Computed values

| compound | symmetry | system | functional | remark | result |
|---|---|---|---|---|---|
| tetragonal Co2HfSi2 | I4/mmm | -2% biaxial strain in the (110) plane | DFT (r2SCAN) | - | density of states within about 0.2 eV of the Fermi level 0.450 states/eV per atom; energy relative to the unstrained cell 15.24 meV/atom; mean in-plane stress, positive in tension -9.541 GPa |
| rhombohedral La2Ru3Pt | R-3m | - | PBEsol+DMFT | - | largest lasting moment of a d shell in the paramagnet 0.170 μB; largest instantaneous moment of a d shell 1.562 μB; mass enhancement of the quasiparticles 1.223 |
| TaOs3 | Pm-3m | - | DFT-PBEsol | - | electron-phonon coupling constant λ 0.856; electrons' mean free path at 300 K 3.947 nm |
| orthorhombic Ga6AlAsSb6 | Imm2 | - | SG4 | doubtful: the gap is so narrow that the bands may be inverted | hole mass (harmonic mean over directions) 0.053 m_e |